Simulation summary

| formula | space group | system | theory | remark | substitution energy [eV] |
|---|---|---|---|---|---|
| Sn2AsTe | R-3m | P substituting for Te, 1 in 7 | PBEsol | - | 0.71 |
| Ag5In | #189 | Pb substitutional on In (Pb_In), 1 of 6 replaced | PBEsol | - | 0.72 |
| Y2V2O7 | #12 | S substitutional on O (S_O) (site 3 of 3), 1 of 21 replaced | PBEsol | - | 3.21 |
| Fe13Ge3 | Pm-3m | Mo substituting for Ge, 1 in 6 | PBEsol | - | 0.63 |
| Ta10Ge7 | P-31m | In substituting for Ge (6-fold site), 1 in 14 | HSE06 | - | 2.79 |
| Mg3V2O8 (magnesium orthovanadate) | #64 | Pt substitutional on Mg (Pt_Mg) (site 1 of 2), 1 of 6 replaced | LDA | doubtful: it includes the strain energy of another functional's geometry | 6.95 |
| AlB2-type YB2 | P6/mmm | Ir substituting for Y, 1 in 8 | r²SCAN | - | 1.62 |
| BaRhSbO6 | #149 | Pt substitutional on Rh (Pt_Rh), 1 of 6 replaced | SOGGA | doubtful: it includes the strain energy of another functional's geometry | 0.40 |
| P4N3Cl11 | #146 | C substitutional on N (C_N), 1 of 6 replaced | PBEsol+D3 | doubtful: it includes the strain energy of another functional's geometry | 4.09 |
| zincblende boron arsenide | - | Cl substitutional on As (Cl_As), 1 of 27 replaced | PET-MAD-S 1.6 (machine-learned potential) | - | 2.38 |
| Ag3PS4 (silver thiophosphate) | #31 | Rh substitutional on P (Rh_P), 1 of 4 replaced | LDA | doubtful: it includes the strain energy of another functional's geometry | 1.60 |
| Ba3La4O9 | #146 | Lu substitutional on La (Lu_La) (site 4 of 4), 1 of 8 replaced | PBEsol | - | -0.88 |
| sulphotsumoite (Bi3Te2S) | - | B substitutional on S (B_S), 1 of 6 replaced | r2SCAN+SOC | doubtful: it includes the strain energy of another functional's geometry | 4.18 |
| fergusonite lutetium niobate | #15 | Ca substitutional on Lu (Ca_Lu), 1 of 4 replaced | MACE-MPA-0+D3(BJ) (machine-learned potential) | - | 3.31 |
| K4Re2OCl10 | #69 | Tc substitutional on Re (Tc_Re), 1 of 4 replaced | MS1 | not the ground state; doubtful: it includes the strain energy of another functional's geometry | -1.54 |
| Ga3Al3P5As | #3 | Zn substitutional on Al (Zn_Al) (next to 1 As and 3 P), 1 of 6 replaced | r²SCAN | - | 1.52 |
| Ba2Au2SnAs | P-6m2 | Ge substituting for As, 1 in 4 | LDA | doubtful: it includes the strain energy of another functional's geometry | 0.93 |
| Zr2Ti3NbN6 | #156 | Bi substitutional on Zr (Bi_Zr) (site 1 of 2), 1 of 8 replaced | PET-OMat-S (machine-learned potential) | - | 7.10 |
| Sr2RuGa6 | #147 | Hg substitutional on Ga (Hg_Ga), 1 of 18 replaced | PBEsol | - | 0.27 |
| Cu2CdSnS2Se2 | #42 | P substitutional on Se (P_Se), 1 of 8 replaced | r2SCAN+SOC | doubtful: it includes the strain energy of another functional's geometry | 1.00 |
| double perovskite MgLa2GeO6 | - | Zr substitutional on La (Zr_La), 1 of 6 replaced | PET-OMat-S (machine-learned potential) | - | 2.22 |
| LiNbO3-type ZnGeO3 | R3c | Co substituting for Zn, 1 in 8 | r2SCAN+rVV10 | doubtful: it includes the strain energy of another functional's geometry | 1.05 |
| In3GaAl4N8 | #156 | P substitutional on N (P_N) (site 2 of 8), 1 of 32 replaced | HSE06 | - | 1.18 |
| V7Cr | #139 | Ni substitutional on Cr (Ni_Cr), 1 of 4 replaced | optPBE-vdW | doubtful: it includes the strain energy of another functional's geometry | -0.60 |